First-principles data

According to AK13, tetragonal GeSe2 (germanium diselenide) (space group No. 122) has a calculated largest gap near EF of 2.494 eV and a calculated energy gap between occupied and unoccupied states of 2.494 eV. When GeSe2 (amorphous) is measured, the optical gap is 2.18 eV (298 K, Tauc gap). At the GGA-PBEsol level, the rhombohedral Sr2PtAl (11-20) surface (space group No. 160) (4.3 Å thick layer) shows a work function Φ of 2.65 eV. At the r²SCAN level, monoclinic La2Ir2Pt4Zn (space group No. 12) shows a calculated band gap of 0.00 eV. At the DFT-LDA level, a neutral V-on-Mo antisite (site 2 of 3) in Mo3VSe3Te5 (space group P3m1) (36-atom cell, from the pure elements) (remark: doubtful: it includes the strain energy of another functional's geometry) shows an energy of formation of -0.23 eV. At the PET-OMAD-S (machine-learned potential) level, monoclinic Ca4Ag2BiSbS8 (space group No. 12) shows a θD from elastic constants of 304.3 K. At the r²SCAN level, a neutral Co-on-Zn antisite in Y2CoZn (space group Fm-3m) (32-atom cell) shows a mean outward NN displacement Δr around the defect of -0.061 angstrom and a displacement d_max of the most displaced host atom of 0.061 angstrom. At the r²SCAN+D3(BJ) level, the (10-10) surface of Ru5Rh (space group R32) (6.7 Å film) shows a work function Φ of 4.48 eV. According to r²SCAN, orthorhombic MnFeB3 (space group No. 63) has a density of electronic states g(E) within roughly 0.2 eV on either side of the Fermi level of 0.425 states/eV per atom, a near-EF spin polarization of -30.90 % and a maximum site-projected spin moment of 2.209 Bohr magnetons.